DFT results

[PET-MAD-S 1.6 (machine-learned potential)] Mo₂RhAl (No. 47): volume per atom = 14.7 Å³/atom
[PBEsol] MgSnP₂ (No. 122), uniaxial strain ∥ [110]: +3.6%, transverse dimensions constant: E(ε) − E(0) = 9.479 meV atom⁻¹, σ_uniaxial (tensile > 0) = 3.321 GPa
[MACE-MPA-0 (machine-learned potential)] NbZrGe2As2 (P4mm), on the lattice of HfZrGe2As2: minimum optical phonon frequency ω_min at the Γ point (imaginary modes negative) = 98.42 cm^-1
[SevenNet-0+D3(BJ) (machine-learned potential)] ScHfSbO₆ (No. 149): bulk modulus = 152 GPa
[r2SCAN] SrIn₂P₂ (No. 166): minimum optical phonon frequency ω_min at the Γ point (imaginary modes negative) = 63.08 cm^-1
[MACE-MPA-0 (machine-learned potential)] HfNi4Cu (F-43m) (remark: without LO-TO splitting): highest-frequency Γ mode without LO–TO splitting = 354 cm^-1
[r2SCAN] CdPtAgAu₅ (No. 71): formation energy from the elements = -0.08 eV atom⁻¹
[PBEsol] SnGeSi (No. 156) (remark: without LO-TO splitting): highest-frequency Γ mode without LO–TO splitting = 394 cm^-1